rSCAN predicts that tetragonal intermetallic Ag12In2GaSn [I4/mmm, No. 139] (remark: doubtful: it includes the strain energy of another functional's geometry) has an Ag6InSn–Ag6InGa mixing energy (P4/mmm endmembers as reference) of 4.327 meV atom⁻¹. SevenNet-l3i5 (machine-learned potential) predicts that neutral indium on the aluminum site (6-fold site) in monoclinic Sc2InAl2N5 (scandium indium aluminum nitride) [Cm, No. 8] (30 atoms per supercell, pure elements as reference) has a formation enthalpy of 3.2 eV. PBE predicts that a (010) slab of rhombohedral Pb4SnSe5 (lead tin selenide) [R-3m, No. 166] (thickness t = 8.6 Å) has an ionisation energy of 4.5 eV. PBE gives a (11-20) slab of trigonal In3AlN4 (indium aluminum nitride) [P3m1, No. 156] (thickness t = 6.9 Å) an electron affinity χ of 4.6 eV. PBE+D3(BJ) predicts that an ultrathin sheet of 1T-SnSe2 [P-3m1, No. 164] (3-layer stack) has an energy of cleavage of 0.4 J m⁻². PBEsol gives a (010) slab of monoclinic InAlO3 (indium aluminum oxide) [Cc, No. 9] (thickness t = 9.1 Å) a mean nearest-neighbour (NN) spacing of 1.806 Å and a smallest interatomic separation of 1.704 Å. LDA gives neutral interstitial arsenic in cubic Al4AsP3 [P-43m, No. 215] (supercell of 32 atoms) (remark: doubtful: the moment doesn't fit the electron count, so bands are partly filled on this k-mesh) a total spin moment ms of the cell of 0.790 μ_B and a maximum spin magnetic moment on a single atom of 0.280 μ_B. PET-MAD-S 1.6 (machine-learned potential) gives TiMoSi2 [Pmn21] (remark: doubtful: it relaxed to a cell whose proportions differ from the given one's by over 8%; without LO-TO splitting) a highest phonon wavenumber at q = 0 (without LO–TO splitting) of 464 cm-1. LDA gives Sn substituting for Mn in MnVO4 [Cmmm] (1 in 4) a cell parameter a of 6.301 Å, a cell length b of 6.372 Å, a cell parameter along the c axis of 2.813 Å, a mean distance between the dopant and its 6 nearest neighbours of 2.028 Å and a ΔV_atom/V_atom of 3.867 %. r²SCAN gives orthorhombic intermetallic TiMoCo [Ima2, No. 46] a V/N of 14 Å³ per atom. PBEsol gives a (100) slab of monoclinic Sc3Ga2N5 (scandium gallium nitride) [C2/m, No. 12] (thickness t = 13.5 Å) a mean nearest-neighbour (NN) spacing of 2.066 Å, a slab thickness d between the centres of the outermost atoms of 12.41 Å and a smallest interatomic separation of 1.885 Å. HSE06@PBE predicts that an ultrathin sheet of MoSe2 (molybdenum selenide) has an electron affinity χ of 3.5 eV.